Simulation summary

* BaSrF4 (P4/mmm), +2% biaxial strain in the (100) plane, other dimensions held: PBE+D3(BJ) ΔE vs. the undeformed cell 5.931 meV/atom, average in-plane stress (σxx + σyy)/2 (tensile > 0) 2.537 GPa
* LiBaP (P-62m), (0001) in-plane biaxial strain of +2.4%, no out-of-plane cell relaxation: PBE+D3(BJ) ΔE vs. the undeformed cell 7.281 meV/atom, average in-plane stress (σxx + σyy)/2 (tensile > 0) 1.808 GPa
* CoNi2Cu3 (Pmmm), -2% uniaxial strain along [010]: MACE-MPA-0 (machine-learned potential) ΔE vs. the undeformed cell 1.559 meV/atom, uniaxial stress (+ tensile, − compressive) -2.122 GPa
* ZnZrI6 (R3), +3% shear, axes [11-20] and [1-100]: PET-OMat-S+D3(BJ) (machine-learned potential) ΔE vs. the undeformed cell 0.720 meV/atom, shear stress 0.212 GPa